## HfMoSi (space group Pnma)
LAK results
density of states within about 0.4 eV of the Fermi level: 0.384 states/eV per atom

## Cl3F3Y2 (space group P-6m2, No. 187)
PET-MAD-S 1.6 (machine-learned potential) results
remark: without LO-TO splitting
top optical phonon: 395 cm-1

## chromium monoantimonide (CrSb) (space group P63/mmc, No. 194), fixed CrAs cell
rSCAN results
density of states within about 0.2 eV of the Fermi level: 0.442 states/eV per atom
mean Fermi velocity: 5.251 10⁵ m/s
spin polarisation near the Fermi level: 10.49 %
largest spin moment on one atom: 2.458 μB
observed: unstrained CrSb (hexagonal, P63/mmc): ordered moment = 2.7 μB (for Cr, neutron diffraction)

## ordered In0.5Ga0.5N (space group Cm, No. 8), -0.8% uniaxial deformation along [100]
DFT-PBE results
longest distance from In to its first shell of neighbours: 2.202 Å
mean transverse strain: 0.215 %

## NbO6Pb2Zr (space group P4mm, No. 99)
DFT-PBEsol results
density: 8.253 g/cm³
mean distance to the nearest neighbour: 2.084 Å
lattice constant a: 5.774 Å
lattice constant c: 4.192 Å
shortest distance from Pb to another atom: 2.543 Å

## MoSeTe (space group P3m1, No. 156), at a pressure of 2 GPa
r2SCAN+rVV10 results
density of states at the Fermi level: 0.268 states/eV per atom
mean Fermi velocity: 3.335 10⁵ m/s

## ordered GaTe0.25Se0.5S0.25 (space group Cm, No. 8)
DFT-PBE results
hole mass (harmonic mean over directions): 0.346 m_e

## CCa2O6Si (space group R32, No. 155), ε_biax = +1.2% in the (0001) plane
SevenNet-l3i5 (machine-learned potential) results
energy relative to the unstrained cell: 1.795 meV/atom
mean in-plane stress, positive in tension: 1.755 GPa